Relaxed structures from a DFT study of interstitial Ga near the interface of amorphous Al2O3 on amorphous InGaZn4O7

They can include metastable forms and reference structures, such as a clean host or a free molecule. Learned potentials proposed many of the starting structures, and made any amorphous part.

A periodic cell (Al104Ga23In22O310Zn88, charge +2, net moment 1 μB), relaxed in HSE06:
547
Lattice="11 11 0 -11 11 0 0 0 25.5228" pbc="T T T"
Zn 3.579 4.396 0.022
Al -7.388 12.337 0.044
Al 3.631 12.35 0.007
Zn 3.581 15.376 0.052
Zn 0.554 1.337 0.156
O -2.433 7.78 0.182
Zn 0.554 12.337 0.155
O -5.49 14.865 0.156
O 5.525 14.876 0.164
O -2.435 18.755 0.162
Al -0.312 4.599 0.329
Zn 2.257 6.969 0.333
Al -0.314 15.587 0.313
Zn 2.274 17.931 0.303
Zn -0.473 7.916 0.397
Zn -5.901 8.638 0.373
Zn 5.099 8.647 0.355
Zn -0.475 18.899 0.414
Ga -4.362 11.509 0.512
Ga 6.666 11.498 0.473
O -3.991 9.742 0.581
O 7.014 9.728 0.555
In -3.422 16.833 0.63
In -3.419 5.841 0.657
O -7.793 8.821 0.765
O 3.211 8.844 0.755
O 3.004 5.615 1.408
O -4.978 7.207 1.438
O 6.024 7.203 1.409
Zn -2.382 13.309 1.406
Zn 8.629 13.302 1.396
O 3.002 16.613 1.426
O -7.019 12.813 1.714
O 3.967 12.87 1.664
O -0.553 1.556 1.815
O -0.573 12.556 1.801
O -3.225 3.991 2.042
O -3.24 15 2.032
O -0.126 4.482 2.114
O 0.88 7.6 2.07
In -3.252 8.461 2.11
In 7.746 8.458 2.092
O -4.12 12.36 2.125
O 6.887 12.36 2.08
O -0.144 15.483 2.098
O 0.866 18.602 2.087
In 5.723 14.185 2.239
Zn 4.473 6.515 2.347
In -5.278 14.191 2.25
Zn 4.463 17.525 2.382
Zn 1.378 5.702 2.546
Zn 1.353 16.703 2.54
O -2.312 6.601 2.57
Zn -8.63 8.874 2.585
Zn 2.373 8.893 2.577
O -2.309 17.611 2.552
Zn -0.321 10.893 2.746
Zn 10.71 10.896 2.765
O -1.471 20.366 2.943
O -1.466 9.344 2.965
O 1.67 10.688 2.996
Ga 3.056 11.968 2.997
Zn 0.354 2.787 3.136
O -9.301 10.668 3.053
Ga -7.908 11.935 3.082
Zn 0.329 13.797 3.125
O 4.861 4.864 3.292
O 4.848 15.85 3.282
Zn -0.516 7.662 3.474
Zn -0.537 18.674 3.488
In -2.049 4.809 3.608
O -7.192 7.92 3.639
O 3.796 7.901 3.593
O 6.951 9.578 3.627
In -2.07 15.829 3.604
O -4.024 9.57 3.661
O 2.188 2.417 3.809
O 4.388 11.003 3.798
Zn 6.309 11.624 3.809
O 2.172 13.443 3.756
O -6.579 10.989 3.93
Zn -4.672 11.65 3.886
O 5.557 13.511 4.32
O 1.953 5.451 4.428
Zn 5.268 8.947 4.406
O -5.445 13.537 4.361
O 1.919 16.468 4.435
Zn -5.687 8.939 4.463
In 3.439 3.847 4.623
Ga -2.344 9.984 4.617
Ga 8.641 10.004 4.582
O -0.817 14.401 4.642
In 3.391 14.868 4.629
O -0.783 3.4 4.664
Zn -5.224 5.656 4.777
Zn 5.727 5.743 4.801
O 0.944 8.388 4.805
O -0.72 11.142 4.756
O 10.282 11.152 4.768
O 0.91 19.384 4.844
O -1.055 6.337 5.041
Zn 2.622 7.294 5.048
Zn 1.08 10.348 5.021
O -1.068 17.324 5.025
Zn 2.576 18.3 5.044
Zn -9.939 10.333 5.075
O -3.441 16.039 5.242
O -3.403 4.99 5.26
O 7.667 11.42 5.342
O -3.317 11.391 5.395
O -4.663 7.312 5.529
O 6.327 7.376 5.55
In 0.385 4.822 5.712
Zn 4.227 11.482 5.672
In 0.339 15.821 5.722
Zn -6.714 11.354 5.826
O -2.123 19.644 5.811
Ga -2.867 6.843 5.861
O -2.096 8.641 5.885
Zn -1.588 12.524 5.896
Zn 9.406 12.532 5.911
Ga -2.898 17.86 5.883
O 4.64 15.63 6.049
O 4.64 4.643 6.066
In 6.433 14.174 6.121
In -4.54 14.272 6.134
O 5.01 9.724 6.171
O -8.599 11.149 6.238
O 2.382 11.189 6.166
O -5.774 9.666 6.311
In -0.198 7.966 6.524
In -0.285 18.932 6.534
O 1.785 3.552 6.649
O 1.732 14.522 6.595
O 3.254 7.66 6.828
Zn 6.577 10.783 6.849
O 3.191 18.706 6.842
Zn 1.481 1.625 6.992
Zn -4.304 10.789 6.987
O 5.357 12.438 6.969
Zn 1.459 12.607 7
Zn -5.828 7.909 7.117
O -5.6 12.434 7.087
O -2.791 13.531 7.056
O 8.194 13.485 7.123
Zn 5.284 8.1 7.2
O 0.532 6.152 7.386
Zn 2.833 9.57 7.394
O 0.459 17.152 7.422
Zn -8.352 9.532 7.503
O -0.334 1.44 7.562
O 0.851 9.308 7.599
O -0.346 12.352 7.59
O 0.683 20.349 7.598
O -2.419 6.829 7.743
O -2.328 17.877 7.734
Zn 4.657 5.109 7.957
Zn 4.643 16.043 7.979
O 6.203 14.967 8.128
Zn 2.288 6.8 8.238
O -4.779 15.011 8.193
Zn 2.229 17.759 8.238
O 6.675 9.689 8.422
Zn -1.296 2.849 8.542
Ga 1.959 3.797 8.501
O 5.608 6.742 8.531
Zn 4.243 12.173 8.539
Zn -1.343 13.814 8.469
Ga 1.923 14.79 8.46
Zn -3.703 5.478 8.588
O -5.303 6.751 8.594
Zn 0.117 10.739 8.63
Zn -6.864 12.103 8.559
Zn -4.208 13.216 8.645
Zn -0.064 21.799 8.596
Zn 7.001 13.305 8.745
O -3.961 10.145 8.804
O 2.551 13.086 8.818
Zn -3.716 16.623 8.773
Zn -0.709 5.664 8.902
O -7.206 10.213 8.935
O 3.861 10.287 8.903
O -8.506 13.064 8.855
O 3.026 16.12 8.899
In -2.789 8.447 9.011
In 8.199 8.531 9.029
Zn -0.761 16.694 8.966
O 3.087 5.087 9.089
O 0.311 14.913 9.323
O 0.376 3.944 9.405
O -2.232 4.519 9.361
O -2.262 15.484 9.376
O -1.427 9.895 9.625
O 9.427 10.074 9.688
O 2.516 7.634 9.91
O 5.692 12.432 9.9
O -2.65 12.917 9.865
O 2.231 18.666 9.895
O -5.47 12.325 9.964
Zn 5.672 10.281 10.117
O 8.56 13.063 10.052
O -0.399 7.004 10.23
Zn -5.429 10.264 10.169
O -9.904 10.924 10.167
O 1.238 10.903 10.228
Zn 5.526 7.258 10.395
O -3.442 18.139 10.412
Zn -5.543 7.191 10.465
Ga -2.486 11.184 10.453
In -8.258 9.543 10.675
In 2.888 9.569 10.665
O -0.546 17.541 10.713
O -3.509 7.578 10.769
Ga 8.562 11.393 10.819
In 2.256 12.632 10.908
In -8.991 12.651 10.924
Ga -2.697 14.521 10.882
Ga -2.575 3.68 11.109
Ga 1.197 7.229 11.084
Zn 3.474 5.082 11.227
Ga 1.114 18.127 11.224
O -6.27 8.843 11.287
O 4.811 8.817 11.258
Zn 0.39 15.301 11.307
Zn 0.414 4.42 11.373
Zn -0.203 9.928 11.357
O 7.128 10.505 11.404
Ga -5.749 13.431 11.376
Ga 5.455 13.495 11.377
O -7.413 14.144 11.429
O 3.757 14.149 11.447
O 6.628 14.941 11.376
Zn -0.251 20.97 11.36
O -4.405 14.71 11.486
Zn -1.81 6.89 11.606
O -3.817 10.577 11.65
O 3.612 11.27 11.745
O -1.206 11.525 11.745
Zn -2.095 18.163 11.809
O -1.399 4.935 11.861
O 4.982 6.091 11.942
O -7.833 11.211 11.896
O 1.241 8.796 12.017
O 1.135 19.78 12.019
O 1.744 5.735 12.092
O -6.021 6.161 12.08
O 9.854 11.504 12.093
O 0.926 13.581 12.104
O -1.37 14.802 12.099
Zn 3.488 15.923 12.118
O 0.735 2.698 12.168
O 1.639 16.625 12.179
O -1.51 8.635 12.542
Zn -3.462 8.773 12.47
O -1.628 19.828 12.655
Zn -4.45 5.325 12.84
Ga -0.803 12.966 12.774
Zn -4.53 16.224 12.794
O -2.515 2.646 12.884
Zn 4.759 7.83 12.99
Zn 7.679 9.675 13.039
O -5.59 12.368 12.985
Ga -0.786 2.007 13.127
Zn -6.435 7.807 13.083
Ga -3.871 11.669 13.141
O 5.667 12.675 13.148
O -2.733 13.042 13.344
Al -7.124 11.424 13.445
Al 4.171 11.51 13.367
O -2.891 17.226 13.491
O -2.957 6.325 13.643
Zn 0.047 8.588 13.673
Zn 0.012 19.713 13.687
Zn -1.31 5.342 13.828
Zn -1.326 16.087 13.809
O 3.027 7.556 13.884
Al 2.066 6.066 14.044
O 2.835 18.408 13.952
Zn 1.61 2.748 14.142
O 6.398 8.297 14.118
O -4.637 8.38 14.074
Ga 7.163 13.459 14.133
Zn 1.564 13.649 14.13
Al 1.704 16.86 14.12
O 0.27 6.692 14.246
O 3.184 12.606 14.206
Zn -6.551 14.124 14.235
Zn 4.39 14.119 14.184
O 3.013 15.537 14.179
O 0.095 17.852 14.191
O 2.828 4.423 14.261
O 4.266 9.978 14.315
O -0.015 12.382 14.314
O 0.232 1.289 14.417
O -0.443 3.783 14.407
O -6.849 9.893 14.376
O -7.805 12.652 14.399
O -4.753 15.101 14.436
O 6.271 15.105 14.376
O 0.29 15.279 14.362
O 7.184 10.66 14.646
O 1.228 9.729 14.748
O -3.869 10.746 14.727
Ga -3.044 14.239 14.758
Al 2.837 8.981 14.914
Al -3.342 18.299 14.928
O 1.241 20.689 14.874
Al -3.407 7.381 15.015
Al -8.237 8.806 14.996
Al -5.277 9.772 15.303
Al 5.785 9.756 15.287
Al 0.332 11.128 15.451
Al -10.63 11.065 15.585
O 7.821 12.922 15.788
O -1.889 18.896 15.823
O -1.944 7.891 15.861
O 4.37 5.749 16.03
O 1.871 6.027 15.993
O -1.286 10.474 15.961
O 9.703 10.491 15.96
Al 8.099 11.215 16.009
O 1.46 16.821 16.035
Al -0.115 17.887 15.969
Al -0.212 3.814 16.123
Al 0.247 6.741 16.065
Al -2.848 11.233 16.094
O -2.993 12.95 16.086
O 1.885 14.219 16.15
Al -5.134 15.829 16.111
Al 5.979 15.822 16.077
O 4.393 16.743 16.091
Al 2.981 4.464 16.164
O -4.179 6.433 16.242
O -6.391 14.274 16.249
O 4.739 14.258 16.192
Al 0.348 15.276 16.172
Al 3.21 15.386 16.186
O -4.035 17.339 16.228
O 1.514 3.29 16.278
O -1.074 16.499 16.486
O -0.841 5.467 16.613
O -7.869 8.316 16.629
O 3.175 8.474 16.561
O -5.72 11.167 16.607
O 5.341 11.171 16.573
O -4.672 8.91 16.713
O 6.359 8.892 16.723
O 0.979 11.569 16.938
O -3.547 4.212 17.009
O 0.375 8.233 17.038
Al -1.209 9.017 16.959
O -3.67 15.117 17.021
Al -1.272 20.068 16.998
O -10.145 11.596 17.105
O 0.297 19.245 17.088
Al -6.21 12.777 17.17
Al 4.851 12.782 17.177
O -1.137 2.937 17.263
O -0.289 14.101 17.286
Al 3.495 6.538 17.409
Al 1.489 13.11 17.494
Al 7.989 13.579 17.537
Al -2.547 16.421 17.474
Al 3.586 17.502 17.521
Al 1.602 2.038 17.557
Al -2.365 5.378 17.594
O 7.736 11.001 17.745
Al -3.231 13.531 17.75
Al -4.535 7.47 17.829
Al 1.942 8.727 17.816
O -3.308 11.002 17.802
O 3.076 4.772 17.944
Al 6.418 7.511 17.855
O 3.269 12.58 17.916
Al 1.881 19.61 17.882
Al -4.942 10.241 18.022
Al 6.068 10.27 17.997
O -7.748 12.541 17.985
O 3.128 15.759 17.964
O 6.216 13.356 18.234
O -4.914 13.326 18.337
O 5.023 6.585 18.43
O -5.919 6.583 18.514
O -3.167 6.615 18.575
O 2.418 7.258 18.623
O -3.25 17.61 18.598
O -1.475 9.466 18.662
O 2.437 18.183 18.673
O -1.531 20.449 18.696
O -8.806 10.031 18.836
O 2.188 10.091 18.849
O 1.092 2.989 18.941
O -1.991 12.92 18.862
Al -0.619 14.178 19.04
O -1.886 15.534 18.997
Al -0.786 3.089 19.125
O -1.787 4.598 19.144
O -4.968 8.826 19.116
O 5.97 8.854 19.102
O 8.811 12.913 19.085
O 1.317 13.871 19.121
Al -2.001 11.168 19.235
Al 3.282 11.43 19.234
O 5.063 11.173 19.32
Al 8.941 11.157 19.263
Al -7.698 11.322 19.271
O -5.942 11.113 19.355
Al 2.494 4.227 19.487
Al 2.583 15.154 19.523
Al -5.367 14.14 19.818
Al 5.813 14.106 19.759
O -4.496 4.709 20.091
O 1.138 5.32 20.09
Al -5.774 5.928 20.144
Al 5.188 5.967 20.082
Al -0.993 8.534 20.072
O -7.133 14.125 20.137
O 4.033 14.123 20.135
O -4.577 15.7 20.058
O 1.16 16.287 20.064
Al -2.794 16.598 20.125
O 0.733 19.41 20.138
Al -0.994 19.488 20.059
Al -2.792 5.647 20.18
O 0.73 8.434 20.177
Al 2.019 6.998 20.336
O -0.326 11.275 20.279
O 10.668 11.26 20.275
Al -9.839 10.145 20.43
Al 1.189 10.168 20.439
Al 2.037 17.939 20.36
O -1.629 17.96 20.447
O -1.659 7.027 20.485
O 3.572 5.601 20.638
Al -5.938 8.646 20.593
Al 5.023 8.668 20.586
O 7.748 10.821 20.561
O -3.219 10.943 20.551
O 3.597 16.576 20.67
O -8.571 11.412 20.807
O 2.457 11.432 20.809
Al 6.095 11.353 20.841
Al -4.904 11.374 20.887
O -0.487 14.073 20.911
O -0.455 3.031 20.962
O -7.668 8.332 20.991
O 3.303 8.354 20.983
O -5.124 7.169 21.232
O 5.842 7.185 21.194
O -5.18 13.082 21.197
O 5.962 13.07 21.184
Al 0.581 4.366 21.433
Al 0.603 15.357 21.418
O -1.506 9.223 21.639
O -1.502 20.167 21.627
Al -0.254 1.428 21.683
O -5.683 9.995 21.676
O 5.297 10.009 21.66
Al -0.249 12.476 21.654
Al -6.856 13.649 21.894
Al 4.308 13.636 21.867
O -2.611 5.572 22.042
O -2.626 16.532 21.995
O 2.199 3.747 22.066
O 1.839 6.648 22.142
O 2.212 14.778 22.056
O 1.845 17.634 22.146
Al -1.972 7.325 22.203
Al -2.578 10.545 22.221
Al 8.404 10.485 22.224
Al -1.973 18.286 22.167
O -10.069 10.069 22.363
O 0.95 10.096 22.375
Al 3.283 5.359 22.514
O 9.233 12.124 22.519
O -1.75 12.179 22.538
Al 3.299 16.334 22.53
Al -8.672 11.305 22.6
Al 2.356 11.343 22.586
Al 2.976 8.086 22.749
Al -8.012 8.067 22.753
O -7.083 12.149 22.811
O 3.975 12.16 22.787
O -6.311 15.092 22.834
O 4.737 15.09 22.835
O 1.069 12.646 22.922
O 1.057 1.613 22.956
O -0.202 4.827 22.966
O -3.358 7.937 23.043
O 7.639 7.907 23.008
O -4.156 11.347 22.986
O 6.85 11.309 23.021
O -0.2 15.809 22.953
Al -5.016 7.228 23.112
Al 5.972 7.221 23.082
O -6.781 6.831 23.189
O 4.208 6.843 23.167
Al -2.032 4.597 23.346
O -0.559 7.525 23.274
Al -2.037 15.58 23.318
O -0.567 18.483 23.256
Al -0.381 9.34 23.374
Al -5.937 10.571 23.394
Al 5.08 10.574 23.383
O -3.449 14.392 23.392
O 7.573 14.392 23.404
Al -0.386 20.294 23.371
O -7.746 9.839 23.488
O 3.265 9.856 23.482
Al 7.901 12.666 23.535
Al 0.816 6.374 23.645
Al -3.102 12.68 23.556
Al 0.813 17.353 23.641
Al 1.633 3.277 23.79
Al 1.65 14.28 23.767
O 8.972 9.933 23.88
O -2.033 9.98 23.89
Al -4.965 15.213 23.995
Al 6.062 15.223 24.013
O 2.278 5.102 24.09
O -5.241 8.883 24.097
O 5.766 8.866 24.075
O 2.287 16.104 24.103
O -4.461 5.886 24.238
O 1.929 7.886 24.211
O -4.479 16.876 24.212
O 1.926 18.873 24.206
Al 7.704 8.882 24.535
Al -3.289 8.916 24.557
O -8.016 13.734 24.801
O 3.017 13.743 24.753
Al -8.884 9.561 25.004
Al 2.124 9.583 24.991
O 0.37 3.171 25.093
O -1.921 4.764 25.124
O 0.3 9.563 25.087
O -5.952 11.414 25.086
O 5.057 11.404 25.08
O 0.396 14.168 25.088
O -1.922 15.747 25.099
O 0.294 20.534 25.081
O -3.002 12.489 25.277
O 8.038 12.478 25.257
O 0.347 6.162 25.412
O 0.347 17.154 25.411
O -8.828 11.305 25.509
O 2.183 11.33 25.484
